Computed values

Task: estimate the HSE06 result for GaAl2Sb3 (C222).
Answer: theoretical smallest direct gap 1.387 eV

Task: estimate the B3LYP result for SbSeBr (P21/m).
Answer: theoretical smallest direct gap 2.055 eV

Task: estimate the LDA result for BiSbO₃ (Pna2₁, #33) (+3% uniaxial strain along [100]).
Answer: theoretical smallest direct gap 2.248 eV

Task: estimate the PBEsol+D3 result for Li6NBr3 (P-3m1) (on the lattice of Li6NCl3).
Answer: theoretical smallest direct gap 2.428 eV

Task: estimate the DD-PBE0 result for CsMgAuS2 (Cmme).
Answer: theoretical smallest direct gap 3.592 eV

Task: estimate the M06-SX result for ordered In₀.₅Al₀.₅Cl₃ (C2, #5) (+1% biaxial strain in the (001) plane, other dimensions held).
Answer: theoretical smallest direct gap 5.741 eV

Q: What does HSE06 give for stannous telluride (SnTe) (Pnma, #62) (at 2 GPa) (remark: doubtful)?
A: The theoretical smallest direct gap is 0.763 eV.
When SnTe (rock-salt, Fm-3m) at ambient pressure is measured, the band gap is 0.3 eV (0 K, direct).

Q: What does HSE06 give for Pb₃Sn₃SeS₅ (Cm, #8) (+1.5% biaxial strain in the (100) plane, other dimensions held)?
A: The theoretical smallest direct gap is 1.485 eV, the energy relative to the unstrained cell is 2.541 meV/atom and the mean in-plane stress, positive in tension is 0.925 GPa.